Calculated properties

[DFT-HSE06] MgAuAg3 in Cmcm, (010) surface, 10.4 Å film: electron work function = 4.02 eV
[DFT-r2SCAN] orthorhombic Au₂In in Cmc2₁, (100) slab, 4.4 Å film (remark: doubtful: the cells may differ in a second way, such as a distortion that only some of them made, so their differences needn't come from the stated change): electron work function = 4.37 eV
[DFT-r2SCAN] rhombohedral HfZrCS in R3m, (11-20) slab, 6.7 Å film: electron work function = 3.53 eV
[DFT-HSE06] cubic NbRh₃ in Pm-3m, (311) slab, 5.8 Å film: electron work function = 4.15 eV